DFT results

formula; space group; functional; density [g/cm³]; energy above competing phases [meV/atom]; cohesive energy [eV/atom]; states at Fermi level [per eV per atom]
tetragonal ThOs2Si2; I4/mmm; r²SCAN; 12.75; -146; 7.13; 0.49